Calculated properties

YNi2GaSi in #129 by DFT-r2SCAN => bulk modulus 137 GPa
CeNi9In2 in P4/mbm by DFT-r2SCAN => bulk modulus 157 GPa
La3AgIn12 in #123 by DFT-r2SCAN => bulk modulus 54 GPa
Au2P2S6 in #12 by r2SCAN+rVV10 => bulk modulus 28 GPa
Ti5Mn7 in #164 by DFT-r2SCAN => bulk modulus 63 GPa
Heusler UAu2In by DFT-r2SCAN => bulk modulus 102 GPa
Ca2PdAu3Ga4 in #115 by DFT-r2SCAN => bulk modulus 87 GPa
ZrZnIn in #38 by DFT-r2SCAN => bulk modulus 98 GPa